When the reaction N-H* + Mo(MeCp)(CO)2(NO) → N-Mo(CO)2(NO)* + MeCpH (Mo(MeCp)(CO)2(NO) = dicarbonyl(methylcyclopentadienyl)(nitrosyl)molybdenum) at a full inhibitor layer of acetic acid (bound by AcOH + NH2* → C2H3O2* + NH3; 4.3 per nm²) on amorphous Si3N4 film surface with NH2 and NH site densities of 4.3 and 4.3 nm⁻², respectively (cell footprint 1.16 nm², gas pressure set to 10 Pa) is calculated with transition-state theory on HSE06-D3(BJ)//r²SCAN+rVV10 (remark: not checked against measurements; its edge-sharing tetrahedra may be unusually reactive; one patch of a glass that a learned potential made; the slab has a lower form; with estimated vibrations), the log10 of the surface reaction rate constant relative to the adsorbed state, k in s⁻¹, T = 250 °C is -15.6.
We ran transition-state theory on rev-vdW-DF2//r²SCAN+rVV10 on the reaction O-[C4H12NSi]* + AlMe2(OiPr) → O-AlMe(OiPr)* + [C4H12NSi]Me (AlMe2(OiPr) = isopropoxodimethylaluminium) at a full inhibitor layer of bis(dimethylamino)dimethylsilane (bound by SiMe2(NMe2)2 + H* → SiC4H12N* + C2H7N; 2.1 per nm²), less one molecule per cell, on amorphous SiO2 with 4.1×10¹⁴ OH/cm² (cell footprint 1.45 nm², gas pressure set to 10 Pa) (remark: not checked against measurements; one patch of a glass that a learned potential made; the reference layer relaxed to a lower form; the slab has a lower form; with estimated vibrations) and found that its log10 of the surface reaction rate constant relative to the adsorbed state, k in s⁻¹, T = 250 °C is -9.3.
We ran transition-state theory on optB88-vdW//r²SCAN+rVV10 on the reaction Mo(CO)6 → Mo(CO)5* + CO at a full inhibitor layer of benzenethiol (bound by PhSH + OH* → C6H5S* + H2O; 2.7 per nm²) on amorphous Al2O3 with 7.2×10¹⁴ OH/cm² (cell footprint 1.11 nm², gas pressure set to 10 Pa) (remark: not checked against measurements; an unconfirmed saddle; one patch of a glass that a learned potential made; the slab has a lower form; with estimated vibrations) and found that its log10 of the surface reaction rate constant relative to the adsorbed state, k in s⁻¹, T = 250 °C is -13.6.